DFT results

| crystal | case | functional | remark | result |
|---|---|---|---|---|
| elementary step SiClCH3* → CH3* + SiCl* on CoSi(100) with mixed Co/Si termination | - | harmonic transition-state theory on RPBE//rev-vdW-DF2 | - | log10 of the forward rate constant in s⁻¹ (200 °C) 2.3; log10 of the forward rate constant in s⁻¹ (300 °C) 4.2; log10 of the forward rate constant in s⁻¹ (400 °C) 5.5; log10 of the backward rate constant in s⁻¹ (300 °C, per site at unit coverages) 7.6 |
| Ru(0001) surface reaction step RuOF4(s) + Si(CH3)3(s) → RuOF3(s) + SiF(CH3)3(s), with (s) denoting an adsorbed surface species | - | harmonic transition-state theory on optB88-vdW//rev-vdW-DF2 | the same calculation in rev-vdW-DF2 missed its lab check on barriers; no saddle, as the path falls straight to the products; further bonds break past the saddle | log10 of the forward rate constant in s⁻¹ (200 °C, per site at unit coverages) 11.1; log10 of the forward rate constant in s⁻¹ (300 °C, per site at unit coverages) 11.4; log10 of the forward rate constant in s⁻¹ (400 °C, per site at unit coverages) 11.7; log10 of the backward rate constant in s⁻¹ (300 °C, per site at unit coverages) 1.7 |
| elementary step CH2CH* → CH2* + CH* on Al3Sc(111) with mixed Al/Sc termination | - | harmonic transition-state theory on optB88-vdW//rev-vdW-DF2 | the same calculation in rev-vdW-DF2 missed its lab check on barriers | log10 of the forward rate constant in s⁻¹ (200 °C) 3.7; log10 of the forward rate constant in s⁻¹ (300 °C) 5.4; log10 of the forward rate constant in s⁻¹ (400 °C) 6.6; log10 of the backward rate constant in s⁻¹ (300 °C, per site at unit coverages) 1.4 |
| reaction HiPr-amd* → iPr-amd* + H* on Cu(111) | HiPr-amd: N,N'-diisopropylacetamidine, iPr-amd: N,N'-diisopropylacetamidinate | harmonic transition-state theory on optB88-vdW//rev-vdW-DF2 | the same calculation in rev-vdW-DF2 missed its lab check on barriers | log10 of the forward rate constant in s⁻¹ (200 °C) 3.6; log10 of the forward rate constant in s⁻¹ (300 °C) 5.2; log10 of the forward rate constant in s⁻¹ (400 °C) 6.3; log10 of the backward rate constant in s⁻¹ (300 °C, per site at unit coverages) 6.6; log10 of the reaction probability per collision from the gas (300 °C) -2.7 |
| reaction TaH* + H* → Ta* + H2* on N-terminated ε-TaN(10-11) | - | harmonic transition-state theory on RPBE//rev-vdW-DF2 | probably too high; no saddle, and the path may rise further; a reactant or product has no intact minimum | log10 of the forward rate constant in s⁻¹ (200 °C, per site at unit coverages) -2.7; log10 of the forward rate constant in s⁻¹ (300 °C, per site at unit coverages) 0.7; log10 of the forward rate constant in s⁻¹ (400 °C, per site at unit coverages) 3.2 |
| bond cleavage in adsorbed H2O yielding OH* + H* on the Mo/Si termination of tetragonal MoSi2(110) | - | harmonic transition-state theory on r²SCAN+rVV10//rev-vdW-DF2 | the same calculation in rev-vdW-DF2 missed its lab check on barriers | log10 of the forward rate constant in s⁻¹ (200 °C) 2.3; log10 of the forward rate constant in s⁻¹ (300 °C) 4.0; log10 of the forward rate constant in s⁻¹ (400 °C) 5.2; log10 of the backward rate constant in s⁻¹ (300 °C, per site at unit coverages) 0.8; log10 of the reaction probability per collision from the gas (300 °C) -4.5 |
| the reaction SiBrI3* → SiI3* + Br* on Si-terminated C54-TiSi2(111) | - | harmonic transition-state theory on optB88-vdW//rev-vdW-DF2 | the same calculation in rev-vdW-DF2 missed its lab check on barriers; only an estimate, as no saddle converged | log10 of the forward rate constant in s⁻¹ (200 °C) 10.2; log10 of the forward rate constant in s⁻¹ (300 °C) 10.6; log10 of the forward rate constant in s⁻¹ (400 °C) 10.9; log10 of the backward rate constant in s⁻¹ (300 °C, per site at unit coverages) 1.0; log10 of the reaction probability per collision from the gas (300 °C) -0.2 |
| reaction SiClOC(CH3)(CHC(CH3)(O))* → acac* + SiCl* on Ni/Si-terminated NiSi(010) (axes b < a < c) | acac: acetylacetonate | harmonic transition-state theory on r²SCAN+rVV10//rev-vdW-DF2 | the same calculation in rev-vdW-DF2 missed its lab check on barriers | log10 of the forward rate constant in s⁻¹ (200 °C) 8.5; log10 of the forward rate constant in s⁻¹ (300 °C) 9.4; log10 of the forward rate constant in s⁻¹ (400 °C) 10.0; log10 of the backward rate constant in s⁻¹ (300 °C, per site at unit coverages) 6.0 |